Crystal	Space group	Case	Theory	Remark	Result
Ca2SnO4 (dicalcium stannate)	No. 55	substitutional Be on the Sn site (Be_Sn), 1 out of 4	AM05	-	net spin magnetization integrated over the cell 1.999 μB; maximum local spin moment 0.441 μB
chalcopyrite copper aluminum selenide	-	substitutional Ta on the Cu site (Ta_Cu), 1 out of 8	DFT-r2SCAN	-	net spin magnetization integrated over the cell 3.926 μB; maximum local spin moment 1.798 μB
elpasolite Rb2KNiF6	-	neutral K vacancy (V_K), supercell size: 40 atoms	HISS	-	net spin magnetization integrated over the cell 3 μB; maximum local spin moment 0.864 μB
InGaAlN3	No. 186	substitutional Ti on the In site (Ti_In), 1 out of 8	DFT-r2SCAN	doubtful	net spin magnetization integrated over the cell 0.125 μB; maximum local spin moment 0.080 μB
Nb2Si25C27	No. 160	far configuration	DFT-PBEsol	doubtful: the moment doesn't fit the electron count, so bands are partly filled on this k-mesh	net spin magnetization integrated over the cell 0.518 μB; maximum local spin moment 0.110 μB
KFeMo2O8	No. 164	neutral O vacancy (V_O) (1-fold site), supercell size: 36 atoms	DFT-PBEsol	-	net spin magnetization integrated over the cell 13 μB; maximum local spin moment 3.725 μB
LiFeCl4	I-4	Pb substituting for Li, 1 in 5	DFT-PBEsol	-	net spin magnetization integrated over the cell 24 μB; maximum local spin moment 3.648 μB
cupric molybdate-III	-	substitutional Cd on the Cu site (Cd_Cu), 1 out of 4	DFT (LDA)	not the ground state	net spin magnetization integrated over the cell 3 μB; maximum local spin moment 0.595 μB
Ba3NiO4	No. 167	substitutional Zn on the Ni site (Zn_Ni), 1 out of 4	DFT-r2SCAN	-	net spin magnetization integrated over the cell 6 μB; maximum local spin moment 1.394 μB
NiSe2V2O10	No. 2	neutral O vacancy (Vac_O) (site 5 of 5), supercell size: 30 atoms	SCAN+rVV10	-	net spin magnetization integrated over the cell 6 μB; maximum local spin moment 1.673 μB
Ge2N2O	No. 8	substitutional Na on the Ge site (Na_Ge), 1 out of 12	DFT-r2SCAN	-	net spin magnetization integrated over the cell 3 μB
Mo2SnS6	No. 156	substitutional Fe on the Mo site (Fe_Mo) (site 1 of 2), 1 out of 8	vdW-DF2	doubtful: the moment doesn't fit the electron count, so bands are partly filled on this k-mesh	net spin magnetization integrated over the cell 1.239 μB; maximum local spin moment 1.151 μB
Sr8AuP5	No. 82	neutral P vacancy (V_P) (site 1 of 2), supercell size: 28 atoms	DFT-PBEsol	-	net spin magnetization integrated over the cell 1 μB; maximum local spin moment 0.085 μB
wurtzite-derived Mg2PN3	-	substitutional Sb on the Mg site (Sb_Mg), 6.25% Sb doping	vdW-DF2	-	net spin magnetization integrated over the cell 0.999 μB; maximum local spin moment 0.265 μB
chalcopyrite silver aluminum diselenide	-	substitutional P on the Se site (P_Se), 1 out of 16	DFT (LDA)	-	net spin magnetization integrated over the cell 0.980 μB; maximum local spin moment 0.459 μB
BaSi2 (barium silicide)	No. 62	substitutional Br on the Si site (Br_Si) (site 1 of 3), 1 out of 16	DFT-r2SCAN	-	net spin magnetization integrated over the cell 1 μB; maximum local spin moment 0.127 μB
Sr3Hf3HO8	I4	far pair	r2SCAN+rVV10	doubtful: the moment doesn't fit the electron count, so bands are partly filled on this k-mesh	net spin magnetization integrated over the cell 1.258 μB; maximum local spin moment 0.102 μB
orthorhombic magnesium silicon nitride	No. 33	substitutional Se on the N site (Se_N) (site 1 of 2), 1 out of 16	DFT-PBEsol	-	net spin magnetization integrated over the cell 1 μB; maximum local spin moment 0.094 μB
Al3PAs2	No. 119	neutral Al vacancy (V_Al) (next to 4 As), supercell size: 30 atoms	DFT-r2SCAN	-	net spin magnetization integrated over the cell 2.995 μB; maximum local spin moment 0.283 μB; median energy of optical excitations 4.272 eV
KH3Cu2P2O8F2	C2/m	neutral O vacancy (site 1 of 3), 36-atom cell	DFT-r2SCAN	-	net spin magnetization integrated over the cell 2 μB; maximum local spin moment 0.736 μB
argutite (germanium oxide)	-	substitutional Nb on the Ge site (Nb_Ge), 1 out of 16	r2SCAN+rVV10	-	net spin magnetization integrated over the cell 1 μB; maximum local spin moment 0.541 μB
scheelite-type calcium molybdenum oxide	No. 88	substitutional Lu on the Ca site (Lu_Ca), 25% Lu doping	DFT-r2SCAN	-	net spin magnetization integrated over the cell 1 μB; maximum local spin moment 0.237 μB
Ba3MgFe2O9	P-3m1	neutral Ba vacancy (site 2 of 2), 30-atom cell	r2SCAN+rVV10	doubtful: the moment doesn't fit the electron count, so bands are partly filled on this k-mesh	net spin magnetization integrated over the cell 1.044 μB; maximum local spin moment 2.236 μB
CuFeBr3I	P1	Se substituting for Br (site 2 of 3), 1 in 12	DFT-PBEsol	doubtful	net spin magnetization integrated over the cell 1 μB
HgZnTe2	P63mc	Ga substituting for Zn, 1 in 8	DFT-r2SCAN	doubtful: the moment doesn't fit the electron count, so bands are partly filled on this k-mesh	net spin magnetization integrated over the cell 0.669 μB; maximum local spin moment 0.155 μB
InAl3PAs3	No. 6	neutral As vacancy (V_As) (site 1 of 6), supercell size: 32 atoms	DFT-r2SCAN	doubtful	net spin magnetization integrated over the cell 0.333 μB; maximum local spin moment 0.043 μB
MoVTe4	No. 164	neutral Mo on the Te site (Mo_Te) (site 3 of 4), supercell size: 36 atoms	r2SCAN+rVV10	doubtful: the moment doesn't fit the electron count, so bands are partly filled on this k-mesh	net spin magnetization integrated over the cell 4.25 μB; maximum local spin moment 1.931 μB
CrIn2SbO8	No. 65	substitutional Cl on the O site (Cl_O) (next to 1 Cr), 1 out of 16	DFT-PBEsol	-	net spin magnetization integrated over the cell 3 μB; maximum local spin moment 1.327 μB
TiPt2Se3Te3	No. 156	substitutional Br on the Te site (Br_Te) (site 3 of 3), 1 out of 12	HSE06+D3(BJ)	-	net spin magnetization integrated over the cell 1.829 μB; maximum local spin moment 0.551 μB
anatase titanium(IV) oxide	-	substitutional Bi on the Ti site (Bi_Ti), 1 out of 10	DFT-r2SCAN	-	net spin magnetization integrated over the cell 1 μB; maximum local spin moment 0.147 μB
M'-yttrium orthotantalate	-	substitutional Mo on the Ta site (Mo_Ta), 1 out of 4	GAM	-	net spin magnetization integrated over the cell 1 μB; maximum local spin moment 0.831 μB
wolframite indium orthotantalate	No. 13	substitutional Pt on the Ta site (Pt_Ta), 1 out of 4	BLYP	-	net spin magnetization integrated over the cell 0.999 μB; maximum local spin moment 0.353 μB